First-principles data

BEEF-vdW predicts that Ni1 Pt5 (P4/mmm, no. 123) (remark: doubtful) has a formation energy of -0.03 eV per atom.